We ran MACE-MPA-0 (machine-learned potential) on a neutral Ni interstitial in Ni2Cu4Al9 (space group P-3m1) (45-atom cell, from the pure elements) and found that its energy of formation is -0.9 eV. When a (100)-oriented film of Ag1 Mg1 Sr1 (thickness ≈ 9 Å, indices referred to the ordered cell, Cd substituted for the outermost Ag) is calculated with DFT-HSE06, the work function Φ is 3.0 eV. When the S_N defect in tetragonal N1 O2 Sr1 Ta1 (space group I4cm) (1-in-8 replacement) is calculated with DFT-PBEsol, the ΔE_sub is 0.2 eV. We ran DFT (LDA) on Mo3VTe2Se6 (space group Pm) and found that its density of states within about 0.4 eV of the Fermi energy is 0.410 states/eV per atom. We ran DFT-r2SCAN on the (11-20) surface of BaSr2Mg2In2 (space group R-3m) (13.0 Å film) and found that its average nearest-neighbor distance is 3.151 Å, its geometric slab thickness excluding atomic radii is 10.94 Å and its shortest interatomic contact is 2.912 Å. We ran DFT-r2SCAN on tetragonal La2 Sb1 (space group P4/nmm) and found that its density of states within about 0.4 eV of the Fermi energy is 1.041 states/eV per atom. We ran DFT-PBEsol on the Ge_In defect (site 1 of 3) in trigonal Ga1 In3 N6 Sc2 (space group P3m1) (1-in-9 replacement) and found that its ΔE_sub is 0.8 eV. We ran DFT-PBEsol on orthorhombic Mg2 O3 Sr1 (space group Immm) and found that its atomic volume is 12 Å3/atom. We ran DFT-r2SCAN on the Te_Se defect in trigonal Pb5 S5 Se1 Sn1 (space group P3m1) (1-in-4 replacement) and found that its lattice parameter a is 4.236 Å, its lattice parameter c is 20.88 Å, its average nearest-neighbor distance at the 6-coordinate dopant site is 3.131 Å and its relative change in mean atomic volume is 0.804 %. We ran DFT-PBEsol on the Co_Pd defect in cubic P1 Pd1 Sr1 (space group P213) (1-in-8 replacement) and found that its density of states within about 0.4 eV of the Fermi energy is 0.411 states/eV per atom. We ran DFT (LDA) on a hexagonal As1 Ca1 Cu1(11-20) slab (space group P-6m2) (slab thickness = 8.1 Å) and found that its calculated band gap is 0.0 eV. We ran PBEsol+D3(BJ) on the neutral Cu_Si defect (site 1 of 2) in rhombohedral Cu1 Ga1 O6 Si2 (space group R3) (40-site supercell, all Δμ = 0 relative to the elemental phases) (remark: doubtful: it includes the strain energy of another functional's geometry) and found that its energy of formation is 5.1 eV. We ran HSE12 on a hexagonal Ga3 Rh1 Sc3 Si2(10-10) slab (space group P-62m) (slab thickness = 17.0 Å) and found that its work function Φ is 3.6 eV. We ran vdW-DF-C09 on the neutral V_Nb defect (next to 6 N) in hexagonal C1 N1 Nb2 (space group P-6m2) (32-site supercell, all Δμ = 0 relative to the elemental phases) (remark: doubtful: it includes the strain energy of another functional's geometry) and found that its energy of formation is 3.8 eV. We ran DFT-HSE06 on an orthorhombic Hf1 Pd4 Pt3(100) slab (space group Immm) (slab thickness = 9.8 Å) and found that its work function Φ is 4.9 eV. When Al substituting for Si in Ba3SiO5 (space group P-43m) (1 in 4) is calculated with OFR2, the total spin moment per cell is 1 Bohr magnetons and the maximum local spin moment is 0.180 Bohr magnetons. When the neutral V_Al defect in trigonal Al3 Ga2 Mg3 Pd1 (space group P31m) (27-site supercell, all Δμ = 0 relative to the elemental phases) is calculated with DFT-HSE06 (remark: doubtful: it includes the strain energy of another functional's geometry), the energy of formation is 1.5 eV. We ran DFT-r2SCAN on tetragonal Ga1 Rh1 Zn2 (space group P4/mmm) and found that its density of states within about 0.4 eV of the Fermi energy is 0.374 states/eV per atom. We ran DFT-PBEsol on the neutral V_K defect (14-fold site) in monoclinic B1 K2 Li1 O3 (space group C2) (28-atom supercell) and found that its total spin moment per cell is 1 Bohr magnetons and its maximum local spin moment is 0.106 Bohr magnetons. We ran r²SCAN+SOC on the (100) surface of VTaC2 (space group C2/m) (12.9 Å film) (remark: doubtful: it includes the strain energy of another functional's geometry) and found that its surface energy γ is 1.5 J/m2. When trigonal O6 Ta1 Ti2 (space group P-31m) is calculated with DFT-PBEsol, the density of states within about 0.2 eV of the Fermi energy is 0.619 states/eV per atom, the spin polarization P close to the Fermi level is 30.71 %, the Voigt–Reuss–Hill shear modulus is 109.5 GPa, the Young's modulus (Voigt–Reuss–Hill average) is 285.9 GPa, the stiffness matrix element C11 is 407.2 GPa and the stiffness matrix element C12 is 176.4 GPa. When Y4SiSeS2 (space group P2/m) is calculated with DFT-r2SCAN, the lattice parameter a is 6.930 Å, the b is 4.012 Å and the lattice parameter c is 7.000 Å. We ran DFT-r2SCAN on orthorhombic Ca1 Ge1 S4 Sr1 (space group Fdd2) and found that its E_f is -1.6 eV per atom. We ran DFT-r2SCAN on a cubic Mg1 Rh1 Sc1 Zn1(110) slab (space group F-43m) (slab thickness = 9.0 Å) and found that its average nearest-neighbor distance is 2.645 Å, its geometric slab thickness excluding atomic radii is 8.038 Å and its shortest interatomic contact is 2.580 Å.